{"compound": "Zn4HgSeTe4", "space_group": "R3m, rhombohedral", "method": "TASK", "calculated largest energy gap near the Fermi level [eV]": 0.977, "calculated HOMO-LUMO gap [eV]": 0.977}
{"compound": "Sc8P3S4", "space_group": "C2/m, monoclinic", "system": "As_P (site 2 of 2), substitution level 1/6", "method": "r²SCAN", "unit-cell parameter a [Å]": 10.45, "b [Å]": 10.47, "cell parameter along the c axis [Å]": 7.388, "average distance from the impurity site to the 6 nearest atoms [Å]": 2.657, "change in cell volume per atom [%]": 0.766}
{"compound": "Zn3Co2Hf3(10-10) surface", "space_group": "P-62m, hexagonal", "system": "11.6 Å thick layer", "method": "HSE", "density of states N(E) averaged over approximately E_F ± 0.2 eV [states/eV per atom]": 0.569}
{"compound": "zinc hexafluorotitanate", "space_group": "P-31c, trigonal", "system": "Al_Ti, substitution level 1/6", "method": "GGA-PBEsol", "total spin moment m_s of the cell [μB]": 1, "highest spin magnetic moment among all atomic sites [μB]": 0.083}
{"compound": "HfTi2B4", "space_group": "Immm", "system": "V substituting for Ti, 1 in 10", "method": "r²SCAN+SOC", "remark": "doubtful: it includes the strain energy of another functional's geometry", "substitution energy [eV]": 0.21}
{"compound": "InGa3As4", "space_group": "Amm2", "method": "GW (G₀W₀@HSE06)", "calculated band gap E_g [eV]": 1.15, "measured": "In0.25Ga0.75As (alloy, F-43m): band gap = 1.18 eV (film, strained on GaAs, optical measurement)"}
{"compound": "NiCoFe6", "space_group": "R-3m, rhombohedral", "system": "neutral Co_Fe (next to 8 Fe), 32-atom host supercell", "method": "r²SCAN", "density of states N(E) averaged over approximately E_F ± 0.4 eV [states/eV per atom]": 0.493, "spin polarisation of the electronic states near the Fermi level [%]": -41.97, "total spin moment m_s of the cell [μB]": 76.36, "highest spin magnetic moment among all atomic sites [μB]": 3.035}
{"compound": "VTeI", "space_group": "P21/m", "system": "sheet, 2 layers", "method": "HSE06+D3", "highest spin magnetic moment among all atomic sites [μB]": 2.237}
{"compound": "CoRuCaSi2", "space_group": "I-4m2, tetragonal", "method": "PET-OMat-S (machine-learned potential)", "G_VRH [GPa]": 71.03, "isotropic Young's modulus in the Voigt–Reuss–Hill (VRH) scheme [GPa]": 176.2, "elastic constant C11 [GPa]": 212.2, "elastic constant C12 [GPa]": 79.03, "elastic constant C13 [GPa]": 69.78, "elastic constant C33 [GPa]": 165.1}
{"compound": "potassium perrhenate", "space_group": "I41/a, tetragonal", "system": "neutral V_Re, 24-atom host supercell", "method": "optB86b-vdW", "calculated largest energy gap near the Fermi level [eV]": 1.976, "calculated HOMO-LUMO gap [eV]": 0.271}
{"compound": "Al6CuCo5(010) surface", "space_group": "Cmmm, orthorhombic", "system": "18.2 Å thick layer", "method": "GGA-PBEsol", "magnetization M [μB/atom]": 0.01}
{"compound": "Zr2Hf2S7Se", "space_group": "P3m1, trigonal", "system": "neutral Hf_i, 48-atom host supercell", "method": "DFT-LDA", "remark": "doubtful", "total spin moment m_s of the cell [μB]": 0.000}
{"compound": "Bi2Si3O8Br", "space_group": "P1, triclinic", "system": "dopants far apart", "method": "GGA-PBEsol", "remark": "doubtful: the cells may be in different spin or electronic states, so their differences needn't come from the stated change", "E_int of the pair (< 0 for attraction) [eV]": -3.955}
{"compound": "Cd5ZnS5Te", "space_group": "P3m1", "method": "DFT-LDA", "calculated HOMO-LUMO gap [eV]": 0.000}
{"compound": "Mo4W3Ta", "space_group": "Immm, orthorhombic", "method": "GGA-PBEsol", "atomic volume [Å^3/atom]": 15.7}
{"compound": "Re2S3Se", "space_group": "P-1, triclinic", "method": "rev-vdW-DF2", "electron effective mass [m_e]": 0.63}